Computed values

Formula & System & Functional & Remark & Quadrupole coupling C_Q of ¹⁷O [MHz] \\
\hline
melt-quenched amorphous InGaZnO$_{4}$ (quench rate 3 K/ps) & O atom (bonded to 1 In and 2 Ga at 1.86 to 2.11 Å), defect-free, quenched sample 3 & LAK on r²SCAN geometries & such values missed their lab check; a learned potential made the glass & 4.48 \\